At the r2SCAN level, a Zn atom (with a share of the trapped electrons; neighbours O at 1.99, 1.99 and 2.17 Å; nearest metal Ga at 2.43 Å; 4.09 Å from the defect) at interstitial H (charge -1; as a hydroxyl; nearest metals In at 2.5 Å, Ga at 2.6 Å, Ga at 2.7 Å, In at 2.8 Å and Ga at 2.9 Å) in amorphous InGaZnO4 (a-InGaZnO4) (remark: a learned potential made the glass; metals trap two of the electrons, and in HSE06 such forms are almost never as stable as charge +1) shows a gain of s electrons in the atom's sphere (relative to the same atom without the defect) of 0.07.